First-principles data

Within GGA-PBEsol, CuAg2In2 (space group P-3m1) is found to have a DOS near EF (about ±0.2 eV) of 0.240 states/eV per atom.

FeSbTe (space group P2_1/c, no. 14) was studied in HSE06 hybrid DFT, where its V/N equals 19.9 A^3/atom.